Calculated properties

Compound	System	Theory	Remark	Result
free-standing ZrO₂ slab (parent phase: monoclinic P21/c, orientation: (001), cation layers: 4)	unpassivated	one-shot HSE06 on r2SCAN+rVV10 orbitals and geometries	not checked against measurements; the k-mesh can miss a band edge	ionisation energy (mean of both faces) 8.10 eV; electron affinity (mean of both faces) 2.93 eV; calculated band gap (counting any surface states) 5.17 eV
a free-standing (010) film of 6 cation layers cut from polar orthorhombic (Pca21) Hf0.5Zr0.5O2	polar axis c, Hf and Zr in alternate planes, with 4 H2O taken up on each face per 27 Å² cell	one-shot HSE06 on r2SCAN+rVV10 orbitals and geometries	not checked against measurements; some molecules are loosely bound and turn easily; sensitive to the arrangement of H; the k-mesh can miss a band edge	ionisation energy (mean of both faces) 8.61 eV; electron affinity (mean of both faces) 2.72 eV; calculated band gap (counting any surface states) 5.89 eV
a free-standing (101) film of 8 cation layers cut from polar orthorhombic (Pca21) HfO2	polar axis c, with 3 HF taken up on each face per 36 Å² cell	r2SCAN+rVV10	not checked against measurements; it may have no barrier to the lower form; sensitive to the arrangement of H; only metastable; the k-mesh can miss a band edge	ionisation energy (polarization's positive face) 6.10 eV; ionisation energy (polarization's negative face) 8.16 eV; electron affinity (polarization's positive face) 2.26 eV; electron affinity (polarization's negative face) 4.32 eV; calculated band gap (counting any surface states) 3.84 eV